1. Zn5S3SeTe (space group Imm2, orthorhombic), -1.5% biaxial strain in the (001) plane, other dimensions held: LAK elastic strain energy 5.397 meV per atom, mean in-plane stress (negative in compression) -2.400 GPa
2. CdZnTe2 (space group P3m1): PET-OMat-S+D3(BJ) (machine-learned potential) modulus of rigidity (Hill average) 15.11 GPa, Hill-averaged Young's modulus 40.58 GPa, c11 62.40 GPa, c12 34.61 GPa, c13 28.16 GPa, c33 81.76 GPa
3. germanium carbide (space group P63/mmc, hexagonal): DFT-LDA lowest Γ-point phonon frequency excluding acoustic modes (imaginary reported as negative) 27.02 cm-1
4. hexagonal diamond Si (space group P63/mmc), +3.6% biaxial strain in the (0001) plane: DFT-LDA lowest Γ-point phonon frequency excluding acoustic modes (imaginary reported as negative) 94.06 cm-1
5. CdSnO3 (space group C2/m): r2SCAN meta-GGA conduction-band effective mass 0.21 m_e
6. half-Heusler NiMnSb (space group F-43m): GGA-PBE average DOS within approximately ±0.2 eV of the Fermi level 0.236 states/eV per atom, average vF 8.314 10⁵ m/s, spin polarization P close to the Fermi level 98.46 %, largest atomic spin magnetic moment 3.824 μ_B; vs experiment: ordered moment = 3.85 μB (half-Heusler, for Mn, spin moment only, XMCD sum rules)
7. ZnCoSiO4 (space group Imma, orthorhombic), -2% biaxial strain in the (100) plane: DFT-LDA net spin moment 0.00 μB/atom
8. V2Ti3CN4 (space group R3m, rhombohedral), +1.8% shear strain between [0001] and [1-100]: GFN1-xTB (tight binding) elastic strain energy 0.906 meV per atom, tangential stress 1.890 GPa